Simulation summary

r2SCAN+rVV10 gives the reaction P-O + CH3OH → P-OCH3 + H-O of one molecule with one P-O bond in borophosphosilicate glass with three B and two P to 14 Si (modelled as Si28B6P4O75) (at one 1.56 Å bond picked for a low transition state, with the attacked P bonded to 4 O, and the leaving O to 1 P and 1 Si at an angle of 147° to the bond, in the product) (remark: the glass is a bond-switching model) a partial charge of the attacked phosphorus from Bader analysis of 3.77 e, a net Bader charge on the departing O of -1.54 e, a Bader charge q of the O from the incoming molecule of -1.37 e and a partial charge (Bader) on the transferred H of 0.71 e.